Compound, Case, Functional, Remark, Result
amorphous Ge0.14Te0.86, -, r2SCAN+rVV10, a learned potential made the glass, mass per unit volume 5.532 g/cm³; E-modulus 19.129 GPa; mean coordination 2.463; energy of formation ΔE_f 0.093 eV per atom
amorphous Si0.75Sc0.25O1.88, -, DFT (r2SCAN), a learned potential made the glass, per-atom formation energy -3.065 eV per atom
amorphous Bi0.66Pb0.34O1.33, -, r2SCAN+rVV10, a learned potential made the glass; the cells have voids; this method failed its lab check; its conductivities tend to be low, κ_AF at room temperature 0.371 W/(m·K); thermal diffusivity α at room temperature 0.209 mm²/s
amorphous Ti49Zr37Hf14 oxide, -, r2SCAN+rVV10, a learned potential made the glass, mass per unit volume 5.453 g/cm³; E-modulus 132.759 GPa; mean coordination of the cations 6.200; average bond distance 2.050 Å; energy of formation ΔE_f -3.496 eV per atom
amorphous Zr0.71W0.29O2.29, -, r2SCAN with HSE06's shift, a learned potential made the glass, theoretical optical band gap (Tauc) 4.242 eV; RI at 633 nm 2.110
"amorphous silicon yttrium zirconium oxynitride (Y/(Si+Y+Zr) = 0.24, Zr/(Si+Y+Zr) = 0.23, N/(N+O) = 0.3)", -, r2SCAN+rVV10, a learned potential made the glass, volumetric mass density 4.05 g/cm³
"amorphous O-La-Hf (18.2 at.% La and 18.2 at.% Hf, balance O)", "Cl-for-O substitution (Cl(O)), average over sites", hybrid DFT (HSE06), this method failed its lab check; a learned potential made the glass; only 1 of 6 sites gave a value, Hubbard correlation energy U_eff of the center with charge 0 -0.22 eV
amorphous La36Si36B28 oxynitride with 27% N, -, r2SCAN+rVV10, a learned potential made the glass, mass per unit volume 4.273 g/cm³; E-modulus 84.386 GPa; mean coordination of the cations 4.931; average bond distance 2.106 Å; energy of formation ΔE_f -2.668 eV per atom
amorphous Sb0.26Te0.74, -, r2SCAN+rVV10, a learned potential made the glass; its conductivities tend to be high, amorphous limit of thermal conductivity (Cahill–Pohl) at room temperature 0.24 W/(m·K); Cahill-Pohl minimum thermal conductivity at high temperature 0.24 W/(m·K); longitudinal sound velocity 2.25 km/s; shear sound velocity 1.19 km/s
amorphous Sn0.09Ge0.5Si0.11S0.3, -, r2SCAN+rVV10, a learned potential made the glass, volumetric mass density 4.23 g/cm³
"amorphous silicon-hydrogen (88 at.% Si and 12 at.% H, mass density 2.281 g cm⁻³)", -, r2SCAN+rVV10, a learned potential made the glass, amorphous limit of thermal conductivity (Cahill–Pohl) at room temperature 1.1 W/(m·K); Cahill-Pohl minimum thermal conductivity at high temperature 1.3 W/(m·K); longitudinal sound velocity 7.56 km/s; shear sound velocity 4.27 km/s
amorphous Ni0.76P0.24, -, DFT (r2SCAN), a learned potential made the glass; this method failed its lab check, vibrational thermal conductivity κ_vib (300 K) 0.87 W/(m·K)